Compound & Space group & Functional & Result \\
\hline
Ca2Cu4Ga3Ge & #115 & r²SCAN & interband contribution to ε2 at 3 eV 5.1; interband contribution to ε2 at 5 eV 6.9 \\
AgS4 & #12 & r²SCAN+rVV10 & interband contribution to ε2 at 3 eV 3.6; interband contribution to ε2 at 5 eV 5.1 \\
Ca3Zn4 & #63 & r²SCAN & interband contribution to ε2 at 3 eV 6.8; interband contribution to ε2 at 5 eV 4.4 \\
Th2RhB10 & Pbam & r²SCAN & interband contribution to ε2 at 3 eV 10; interband contribution to ε2 at 5 eV 11 \\
Ag4Sn3Te8 & #166 & r²SCAN+rVV10 & interband contribution to ε2 at 0.5 eV 22; interband contribution to ε2 at 0.75 eV 13; interband contribution to ε2 at 1 eV 12; interband contribution to ε2 at 1.25 eV 8.5; interband contribution to ε2 at 1.5 eV 6.3; interband contribution to ε2 at 2 eV 6.6 \\
LaPd2Sn2 & #11 & r²SCAN & interband contribution to ε2 at 0.5 eV 68; interband contribution to ε2 at 0.75 eV 37; interband contribution to ε2 at 1 eV 24; interband contribution to ε2 at 1.25 eV 19; interband contribution to ε2 at 1.5 eV 16; interband contribution to ε2 at 2 eV 13 \\
Ca6Ga5 & #71 & r²SCAN & interband contribution to ε2 at 0.5 eV 74; interband contribution to ε2 at 0.75 eV 58; interband contribution to ε2 at 1 eV 38; interband contribution to ε2 at 1.25 eV 28; interband contribution to ε2 at 1.5 eV 15; interband contribution to ε2 at 2 eV 8.0 \\
Sr2IrPt3Sb4 & P-4m2 & r²SCAN & interband contribution to ε2 at 3 eV 8.3; interband contribution to ε2 at 5 eV 8.2 \\
Sr2SnSi & #38 & r²SCAN & interband contribution to ε2 at 0.5 eV 7.2; interband contribution to ε2 at 0.75 eV 11; interband contribution to ε2 at 1 eV 7.3; interband contribution to ε2 at 1.25 eV 3.9; interband contribution to ε2 at 1.5 eV 4.8; interband contribution to ε2 at 2 eV 11 \\
Zr6SiTe2 & P-62m & r²SCAN & interband contribution to ε2 at 3 eV 13; interband contribution to ε2 at 5 eV 9.5 \\
SrW4O12 & #229 & r²SCAN+U & interband contribution to ε2 at 0.5 eV 6.1; interband contribution to ε2 at 0.75 eV 1.5; interband contribution to ε2 at 1 eV 0.54; interband contribution to ε2 at 1.25 eV 0.23; interband contribution to ε2 at 1.5 eV 0.11; interband contribution to ε2 at 2 eV 0.04 \\
Y4Cu3O4S4 & #121 & r²SCAN & interband contribution to ε2 at 0.5 eV 5.6; interband contribution to ε2 at 0.75 eV 0.29; interband contribution to ε2 at 1 eV 0.52; interband contribution to ε2 at 1.25 eV 0.49; interband contribution to ε2 at 1.5 eV 0.79; interband contribution to ε2 at 2 eV 2.1 \\
EuCu4P3 & P4/mmm & r²SCAN & interband contribution to ε2 at 0.5 eV 29; interband contribution to ε2 at 0.75 eV 29; interband contribution to ε2 at 1 eV 14; interband contribution to ε2 at 1.25 eV 9.1; interband contribution to ε2 at 1.5 eV 8.8; interband contribution to ε2 at 2 eV 8.8 \\
Ba4RhAuZn2 & #187 & r²SCAN+rVV10 & interband contribution to ε2 at 0.5 eV 62; interband contribution to ε2 at 0.75 eV 34; interband contribution to ε2 at 1 eV 25; interband contribution to ε2 at 1.25 eV 28; interband contribution to ε2 at 1.5 eV 15; interband contribution to ε2 at 2 eV 9.8 \\
YTiSi3 & P63/mmc & r²SCAN & interband contribution to ε2 at 0.5 eV 38; interband contribution to ε2 at 0.75 eV 25; interband contribution to ε2 at 1 eV 29; interband contribution to ε2 at 1.25 eV 34; interband contribution to ε2 at 1.5 eV 22; interband contribution to ε2 at 2 eV 18 \\
LaRhAsN & #129 & r²SCAN & interband contribution to ε2 at 3 eV 11; interband contribution to ε2 at 5 eV 7.9 \\
Ca2AuAl3 & #194 & r²SCAN & interband contribution to ε2 at 0.5 eV 46; interband contribution to ε2 at 0.75 eV 64; interband contribution to ε2 at 1 eV 50; interband contribution to ε2 at 1.25 eV 35; interband contribution to ε2 at 1.5 eV 28; interband contribution to ε2 at 2 eV 19 \\
Zr6AgO & #2 & r²SCAN & interband contribution to ε2 at 0.5 eV 73; interband contribution to ε2 at 0.75 eV 48; interband contribution to ε2 at 1 eV 36; interband contribution to ε2 at 1.25 eV 32; interband contribution to ε2 at 1.5 eV 27; interband contribution to ε2 at 2 eV 21 \\
Cu2Au & #139 & r²SCAN & interband contribution to ε2 at 3 eV 6.3; interband contribution to ε2 at 5 eV 5.3 \\
Ba8Bi4O3 & I4/mmm & r²SCAN+rVV10 & interband contribution to ε2 at 3 eV 4.8; interband contribution to ε2 at 5 eV 5.7 \\
LaRhPdGe2 & #129 & r²SCAN & interband contribution to ε2 at 0.5 eV 81; interband contribution to ε2 at 0.75 eV 59; interband contribution to ε2 at 1 eV 38; interband contribution to ε2 at 1.25 eV 22; interband contribution to ε2 at 1.5 eV 13; interband contribution to ε2 at 2 eV 8.2 \\
Y3In5 & Cmcm & r²SCAN & interband contribution to ε2 at 3 eV 14; interband contribution to ε2 at 5 eV 8.2 \\
Zr2Zn & I4/mmm & r²SCAN & interband contribution to ε2 at 0.5 eV 21; interband contribution to ε2 at 0.75 eV 35; interband contribution to ε2 at 1 eV 30; interband contribution to ε2 at 1.25 eV 28; interband contribution to ε2 at 1.5 eV 27; interband contribution to ε2 at 2 eV 22 \\
NaCu3MnS4 & P-43m & r²SCAN & interband contribution to ε2 at 3 eV 2.7; interband contribution to ε2 at 5 eV 3.1 \\
CaIn6 & #125 & r²SCAN & interband contribution to ε2 at 0.5 eV 106; interband contribution to ε2 at 0.75 eV 51; interband contribution to ε2 at 1 eV 37; interband contribution to ε2 at 1.25 eV 47; interband contribution to ε2 at 1.5 eV 45; interband contribution to ε2 at 2 eV 35 \\
CsCl-type HoZn & - & r²SCAN & interband contribution to ε2 at 3 eV 14; interband contribution to ε2 at 5 eV 5.5 \\
Y4Pt3Zn & #25 & r²SCAN & interband contribution to ε2 at 0.5 eV 83; interband contribution to ε2 at 0.75 eV 56; interband contribution to ε2 at 1 eV 36; interband contribution to ε2 at 1.25 eV 29; interband contribution to ε2 at 1.5 eV 20; interband contribution to ε2 at 2 eV 8.8 \\
LaNiGe & #109 & r²SCAN & interband contribution to ε2 at 3 eV 10; interband contribution to ε2 at 5 eV 8.3 \\
Y5AsSe4 & #71 & r²SCAN & interband contribution to ε2 at 3 eV 2.4; interband contribution to ε2 at 5 eV 6.7 \\
La2Au4Zn3Ga & #115 & r²SCAN & interband contribution to ε2 at 0.5 eV 102; interband contribution to ε2 at 0.75 eV 65; interband contribution to ε2 at 1 eV 49; interband contribution to ε2 at 1.25 eV 28; interband contribution to ε2 at 1.5 eV 24; interband contribution to ε2 at 2 eV 14 \\
HfNb2Pd5Pt4 & #139 & r²SCAN & interband contribution to ε2 at 3 eV 27; interband contribution to ε2 at 5 eV 9.0 \\
KHf4CN4 & #166 & r²SCAN & interband contribution to ε2 at 3 eV 3.1; interband contribution to ε2 at 5 eV 6.0 \\